Computed values

With r2SCAN, we obtain for PuSi2 (P6/mmm) a Drude plasma frequency of 1.95 eV, an rms electron group velocity at EF of 2.58 ×10⁵ m/s, a product of resistivity and mean free path of 38.8 ×10⁻¹⁶ Ω m², a lowest plasma frequency ωp of 1.67 eV, an ωp,max of 2.07 eV and a ρ0λ along the best axis of 35.4 ×10⁻¹⁶ Ω m².
With r2SCAN, we obtain for AlLaCa (C2/m) a Drude plasma frequency of 1.32 eV, an rms electron group velocity at EF of 2.19 ×10⁵ m/s, a product of resistivity and mean free path of 66.8 ×10⁻¹⁶ Ω m², a lowest plasma frequency ωp of 1.17 eV, an ωp,max of 1.57 eV and a ρ0λ along the best axis of 51.0 ×10⁻¹⁶ Ω m².
Calculations on Ag3BrCl3 (P21/m) with r2SCAN+rVV10 yield a Drude plasma frequency of 2.10 eV, an rms electron group velocity at EF of 2.45 ×10⁵ m/s, a product of resistivity and mean free path of 32.2 ×10⁻¹⁶ Ω m², a lowest plasma frequency ωp of 0.76 eV, an ωp,max of 3.39 eV and a ρ0λ along the best axis of 12.9 ×10⁻¹⁶ Ω m².
With r2SCAN, we obtain for BaPt3Al2 (P6/mmm) a Drude plasma frequency of 5.62 eV, an rms electron group velocity at EF of 7.89 ×10⁵ m/s, a product of resistivity and mean free path of 13.9 ×10⁻¹⁶ Ω m², a lowest plasma frequency ωp of 3.71 eV, an ωp,max of 8.19 eV and a ρ0λ along the best axis of 7.50 ×10⁻¹⁶ Ω m².
With r2SCAN, we obtain for Ga5ZnO8 (F-43m) a Drude plasma frequency of 2.99 eV, an rms electron group velocity at EF of 6.62 ×10⁵ m/s and a product of resistivity and mean free path of 37.5 ×10⁻¹⁶ Ω m².
With r2SCAN, we obtain for Ni2IrZn (Pmm2) a Drude plasma frequency of 4.56 eV, an rms electron group velocity at EF of 3.14 ×10⁵ m/s, a product of resistivity and mean free path of 8.47 ×10⁻¹⁶ Ω m², a lowest plasma frequency ωp of 3.86 eV, an ωp,max of 5.45 eV and a ρ0λ along the best axis of 6.97 ×10⁻¹⁶ Ω m².
Calculations on AlGa6Sc (P4/mmm) with r2SCAN yield a Drude plasma frequency of 6.68 eV, an rms electron group velocity at EF of 8.65 ×10⁵ m/s, a product of resistivity and mean free path of 10.2 ×10⁻¹⁶ Ω m², a lowest plasma frequency ωp of 6.54 eV, an ωp,max of 6.97 eV and a ρ0λ along the best axis of 9.70 ×10⁻¹⁶ Ω m².
With r2SCAN, we obtain for YCu6Ga6 (Immm) a Drude plasma frequency of 5.56 eV, an rms electron group velocity at EF of 8.90 ×10⁵ m/s, a product of resistivity and mean free path of 14.5 ×10⁻¹⁶ Ω m², a lowest plasma frequency ωp of 5.16 eV, an ωp,max of 6.19 eV and a ρ0λ along the best axis of 11.6 ×10⁻¹⁶ Ω m².
With r2SCAN, we obtain for NbTa2Hf (Immm) a Drude plasma frequency of 6.11 eV, an rms electron group velocity at EF of 4.37 ×10⁵ m/s, a product of resistivity and mean free path of 6.20 ×10⁻¹⁶ Ω m², a lowest plasma frequency ωp of 5.50 eV, an ωp,max of 7.06 eV and a ρ0λ along the best axis of 4.46 ×10⁻¹⁶ Ω m².
With r2SCAN, we obtain for Ga8Pd3Sr3 (C2/m) a Drude plasma frequency of 3.24 eV, an rms electron group velocity at EF of 4.96 ×10⁵ m/s, a product of resistivity and mean free path of 25.4 ×10⁻¹⁶ Ω m², a lowest plasma frequency ωp of 2.23 eV, an ωp,max of 4.24 eV and a ρ0λ along the best axis of 14.9 ×10⁻¹⁶ Ω m².
Calculations on Sn2Te3 (Pnma) with r2SCAN+rVV10 yield a Drude plasma frequency of 1.05 eV, an rms electron group velocity at EF of 3.77 ×10⁵ m/s, a product of resistivity and mean free path of 187 ×10⁻¹⁶ Ω m², a lowest plasma frequency ωp of 0.38 eV, an ωp,max of 1.68 eV and a ρ0λ along the best axis of 79.2 ×10⁻¹⁶ Ω m².
With r2SCAN, we obtain for Sn3ZnNb12 (Pmmm) a Drude plasma frequency of 2.95 eV, an rms electron group velocity at EF of 2.05 ×10⁵ m/s, a product of resistivity and mean free path of 12.7 ×10⁻¹⁶ Ω m², a lowest plasma frequency ωp of 2.88 eV, an ωp,max of 3.06 eV and a ρ0λ along the best axis of 12.2 ×10⁻¹⁶ Ω m².